Computed values

According to DFT (r2SCAN), MgAl2Nb6C3 (Cm) has a calculated bandgap of 0.0 eV.